Simulation summary

CoIr4Zn (space group P4/mmm); r2SCAN; D(E) averaged from about 0.2 eV below to about 0.2 eV above EF 0.900 states/eV per atom; spin polarisation of the electronic states near the Fermi level -0.23 %; highest spin magnetic moment among all atomic sites 1.890 Bohr magnetons; orbital part of the moment on the most strongly magnetic element 0.091 Bohr magnetons
CrFeCo4Al2 (space group R-3m); r2SCAN; D(E) averaged from about 0.2 eV below to about 0.2 eV above EF 0.490 states/eV per atom; spin polarisation of the electronic states near the Fermi level 53.45 %; highest spin magnetic moment among all atomic sites 2.874 Bohr magnetons
Lu2BiO2 (space group I4/mmm), under 8 GPa; r2SCAN; D(E) averaged from about 0.2 eV below to about 0.2 eV above EF 0.105 states/eV per atom
palladium monosilicide (space group Pm-3m), under 3 GPa; HSE06; D(E) averaged from about 0.2 eV below to about 0.2 eV above EF 0.263 states/eV per atom; Fermi velocity averaged over the Fermi surface 11.21 10⁵ m/s